Simulation summary

Crystal  Space group  Case  Theory  Remark  Result
Zn2MgSSe2  P3m1  -  LDA  doubtful: it includes the strain energy of another functional's geometry  formation enthalpy -0.89 eV per atom
PdK5O2I  P4/mmm  barium atom occupying a potassium lattice site (14-fold site), 1 out of 20  MACE-MPA-0 (machine-learned potential)  -  substitution energy -0.56 eV
scandium(III) sulfide (Sc2S3)  C2/c  (010) surface, thickness t = 10.8 Å  r²SCAN  -  E_vac − E_VBM 6.15 eV
Au6GeBi2  P-3m1  -  PBEsol  without LO-TO splitting  highest Γ-point phonon frequency 196 1/cm
NiScSi3  Cmmm  neutral scandium self-interstitial, 50-atom host supercell  r²SCAN  -  electronic density of states near the Fermi level (within about 0.4 eV) 0.222 states/eV per atom
AgScCs2F6(110) surface  Fm-3m  thickness t = 12.6 Å  r²SCAN  -  surface energy γ 0.37 J/m²
Ni2Pd3Fe  P2/m  -  PBEsol  doubtful: it relaxed to a cell whose proportions differ from the given one's by over 8%  electronic density of states near the Fermi level (within about 0.4 eV) 1.037 states/eV per atom; spin polarization near E_F -53.18 %; Hill shear modulus 88.50 GPa; modulus of elasticity (Hill average) 232.3 GPa; highest spin magnetic moment among all atomic sites 3.163 μ_B; ν (Hill average) 0.312
ZnRh6Ir  P4/mmm  ruthenium atom occupying a rhodium lattice site (next to 4 Ir and 8 Rh), 1 out of 24  PBEsol  -  electronic density of states near the Fermi level (within about 0.4 eV) 1.044 states/eV per atom
AgLuTe2  P-42_1m  -  PBEsol  -  calculated direct band gap 0.809 eV
TaAgS2  P63/mmc  -  r2SCAN+D3(BJ)-ATM  doubtful: it includes the strain energy of another functional's geometry  formation enthalpy -0.96 eV per atom
6H-barium ruthenate  P6_3/mmc  arsenic atom occupying an oxygen lattice site (site 1 of 2), 1 out of 18  r²SCAN  -  electronic density of states near the Fermi level (within about 0.4 eV) 0.643 states/eV per atom
ordered In0.375Ga0.625P0.875As0.125  Pmm2  -  r²SCAN  -  calculated widest band gap in the vicinity of the Fermi level 1.319 eV; calculated HOMO-LUMO gap 1.319 eV